1. calcium pyrotantalate (Ca2Ta2O7) in No. 63: r2SCAN meta-GGA me* (DOS) 0.85 m_e, effective density of states in the conduction band at 300 K 2e+19 cm⁻³, energy of the next conduction band above the lowest one 0.36 eV, hole effective mass mp* 3.2 m_e, mdh* 7.6 m_e, VB effective density of states at 300 K 5.2e+20 cm⁻³